Calculated properties

Crystal	Space group	Case	Theory	Remark	Result
Na2ZnSnSeS3	Cm	-	GGA-PBEsol	-	volume 25 Å³ per atom
HgPbS	Pmn21	-	HLE16	-	mean electron mass 0.46 electron masses
SnNi3Ge2	P6/mmm	-	MS0	-	energy of formation -0.3 eV per atom
Ti2NP	P63/mmc	-	HSE	-	lowest optical phonon at the zone centre (negative if imaginary) 169.7 cm⁻¹
ZrRhPdAu	Pmmm	+1.6% uniaxial strain along [010]	GGA-PBEsol	-	lowest optical phonon at the zone centre (negative if imaginary) 121.0 cm⁻¹
Ni4SnSiO8	F-43m	at 2 GPa	r²SCAN	-	largest spin moment on one atom 1.668 μB
Si4GeC3	P-43m	-	r²SCAN	-	volume 13 Å³ per atom
ZnVAlO4	Imma	-	HSE	doubtful	theoretical band gap 2.0 eV
CsTl2NbTe4	I-42m	-	mBEEF	-	energy of formation -0.6 eV per atom
pyrite-type PdN2	-	-	GGA-PBEsol	-	shear modulus (Hill average) 83.99 GPa; Young's modulus (Hill average) 179.7 GPa; elastic constant C11 239.3 GPa; elastic constant C12 -15.26 GPa; elastic constant C44 63.20 GPa; Poisson's ratio (Hill average) 0.070
Zr4CN3	Amm2	-	AM05	-	energy of formation -1.3 eV per atom
Mg2Cd3S5	I-4m2	-	r²SCAN	without LO-TO splitting	top optical phonon 388 cm⁻¹